Computed values

Formula  Space group  System  Method  Calculated E<sub>gap</sub> [eV]
HfSSe  P3m1, #156  +3% shear deformation between [1-100] and [11-20]  GW (G0W0@PBE)  1.1
Zr<sub>2</sub>PbBaO<sub>6</sub>  Amm2, #38  -  HSEsol  4.6
SnSiO<sub>4</sub>  Cmmm, #65  -  GLLB-SC  4.5
ReVMo<sub>2</sub>S<sub>8</sub>  Pmm2, #25  (010)-plane biaxial strain: -1.2%  PBE+D3(BJ)  0.0